First-principles data

We ran PBEsol on the SrFe₂NAs (100) surface (Cmcm) (t_film = 3.9 Å) and found that its density of states within about 0.2 eV of the Fermi energy is 0.946 states/eV per atom.
When an Al substitutional on Sn (Al_Sn) in a sheet of SnAt₂ (sublattice concentration 1/12) is calculated with HSE06, the IP is 4.80 eV.
When neutral antisite In on the Al sublattice (In_Al) in InGa₂Al₂N₅ (Imm2) (vs. pure elements, 30 atoms/cell) is calculated with LDA (remark: doubtful: it includes the strain energy of another functional's geometry), the E_form is 3.43 eV.
We ran r2SCAN+SOC on the Y₃PSb₂ (110) surface (I4/mmm) (t_film = 11.9 Å) (remark: doubtful: it includes the strain energy of another functional's geometry) and found that its surface energy per unit area is 0.58 J m-2.
When BaIrSbO₆ (P312) is calculated with PBEsol, the second-order elastic constant C44 is 33.31 GPa, the largest atomic spin magnetic moment is 0.912 μ_B, the Voigt-Reuss-Hill Poisson ratio ν_VRH is 0.328, the vL (polycrystal) is 4.681 km/s, the polycrystalline transverse sound velocity is 2.370 km/s and the θD from the mean sound velocity is 317.6 K.
We ran PBEsol on AuIn₂ (I4/mcm) and found that its bulk modulus K is 79 GPa.
When a Pb substitutional on Al (Pb_Al) in Pt₃Al (I4/mcm) (sublattice concentration 1/8) is calculated with rMS-RPBEl, the density of states within about 0.4 eV of the Fermi energy is 0.505 states/eV per atom.
We ran HSE03 on the (010) surface of CuAlSTe (Cc) (4.0 Å film) and found that its electron affinity χ is 2.95 eV.
When MgZr₂Ti (P4/mmm) is calculated with HSE06, the theoretical E_gap is 0.00 eV.
We ran HISS on the Pt₅Ni₇ (001) surface (C2/m) (t_film = 5.5 Å) (remark: doubtful: the cells may be in different spin or electronic states, so their differences needn't come from the stated change) and found that its density of states within about 0.2 eV of the Fermi energy is 0.311 states/eV per atom, its spin polarisation of the electronic states near the Fermi level is -9.01 % and its largest atomic spin magnetic moment is 1.051 μ_B.
We ran vdW-DF-cx on the HfRuSi (010) surface (Pnma) (t_film = 4.0 Å) and found that its work function φ is 4.49 eV.
When a neutral Mo-on-Co antisite (next to 6 Co, 1 Mo, 2 Ni and 3 Ti) in Ti2MoCo6Ni3 (R3m) (36-atom cell, from the pure elements) is calculated with PBEsol, the E_form is 1.53 eV.
We ran r2SCAN on Ag substituting for Zn (site 3 of 3) in La2CuZn4Ga3 (C222) (1 in 12) and found that its substitutional energy is 0.34 eV.
We ran LAK on Sn₂BO₃Br (P321) and found that its electron band mass is 0.77 m₀.
We ran HSE06 on inverse Heusler Fe₂CoSi (F-43m) and found that its density of states within about 0.2 eV of the Fermi energy is 0.538 states/eV per atom, its spin polarisation of the electronic states near the Fermi level is -50.64 % and its largest atomic spin magnetic moment is 3.015 μ_B.
When a Cl substitutional on Se (Cl_Se) (3-fold site) in RbTlCdSe₂ (C2/m) (sublattice concentration 1/12) is calculated with PBEsol, the substitutional energy is -0.09 eV.
We ran r2SCAN on Sr2CaO3 (P-3m1) and found that its length of lattice vector a is 3.561 Å and its c lattice constant is 8.746 Å.
We ran PBEsol on Ti₃VMoC₅ (Cm) and found that its bulk modulus K is 301 GPa.
When a Pt substitutional on Cu (Pt_Cu) in chalcopyrite CuAlTe₂ (sublattice concentration 1/8) is calculated with GAM, the theoretical max. energy gap near EF is 0.671 eV and the theoretical E_LUMO − E_HOMO is 0.000 eV. When undoped CuAlTe2 (I-42d) is measured, the band gap is 2.06 eV (approximate).
When a Se substitutional on O (Se_O) in rhombohedral LiNbO₃ (R3c) (sublattice concentration 1/24) is calculated with HSE06 (remark: doubtful: the cell isn't fully relaxed), the substitutional energy is 5.21 eV.
We ran SevenNet-l3i5 (machine-learned potential) on Li3AlGa2S6 (Cm) and found that its polycrystalline transverse sound velocity is 2.050 km/s and its θD from the mean sound velocity is 262.9 K.
When a neutral missing Ni atom (v_Ni) in ZrNi₄Ga (F-43m) (vs. pure elements, 24 atoms/cell) is calculated with LDA (remark: doubtful: it includes the strain energy of another functional's geometry), the E_form is 1.82 eV.
When a neutral Ga-on-As antisite (next to 3 B) in InGaB2As4 (P1) (32-atom cell) is calculated with r2SCAN, the theoretical max. energy gap near EF is 0.428 eV and the theoretical E_LUMO − E_HOMO is 0.000 eV.
We ran HSE06 on a (010) surface slab of CaPtGa₂ (roughly 10 angstroms thick) and found that its theoretical E_gap is 0.00 eV.
We ran HSE06 on Ti2Mo2AlC3 (P3m1) and found that its heat of formation is -0.56 eV/atom.
When IrRhPt4Al8 (P2/m) is calculated with PBEsol, the density of states within about 0.4 eV of the Fermi energy is 0.162 states/eV per atom, the Hill shear modulus is 92.73 GPa, the E_Hill is 237.1 GPa, the highest Γ-point phonon frequency of the simulation cell is 411.5 1/cm, the enthalpy of mixing ΔH_mix from the R-3m end members RhPt₂Al₄ and IrPt₂Al₄ is 0.338 meV atom⁻¹ and the Voigt-Reuss-Hill Poisson ratio ν_VRH is 0.278.
We ran HSE06+D3 on a 2D sheet of AgHS (Aem2) (1-layer slab) and found that its electron band mass is 0.49 m₀.
When a neutral missing Te atom (v_Te) (next to 2 Nb and 3 Te) in a sheet of NbGeTe₄ (vs. pure elements, 36 atoms/cell) is calculated with rMS-RPBEl (remark: doubtful: it includes the strain energy of another functional's geometry), the E_form is 1.00 eV.
We ran PBEsol on YSc3Al4 (Im-3m) and found that its heat of formation is -0.44 eV/atom.
When the La₃ZnAl₃Si₂ (10-10) surface (P-62m) (t_film = 6.2 Å) is calculated with HSE06, the theoretical E_gap is 0.00 eV.
We ran r2SCAN+SOC on a neutral Hf interstitial in Sc14HfTi (Amm2) (32-atom cell, from the pure elements) and found that its E_form is 1.76 eV.
We ran HSE06 on an Al substitutional on Ni (Al_Ni) (site 5 of 5) in VNi₁₂Sb₃ (P4/mmm) (8.33% Al-doped) and found that its density of states within about 0.4 eV of the Fermi energy is 0.379 states/eV per atom.